First-principles data

When bulk HgSe (F-43m) is measured, the band gap is 0.0 eV (zero-gap material). With HSE06, we obtain for zinc-blende HgSe(110) (11.1 Å slab) a theoretical band gap of 0.95 eV.
Calculations on AgCa(001) (Cmcm, #63) (4.7 Å slab) with PBE yield a ⟨d_NN⟩ of 2.979 Å, a slab thickness between the outermost nuclei of 2.254 Å and a minimum nearest-neighbour distance of 2.871 Å.
With r2SCAN, we obtain for a (001) film of CaMoO4 (about 8 Å thick, with Se for the outermost O) an E_vac − E_VBM of 6.00 eV.
Calculations on Sc2Ge2S5 (P-3m1, #164) with LDA yield a volume per atom of 19.4 Å^3/atom.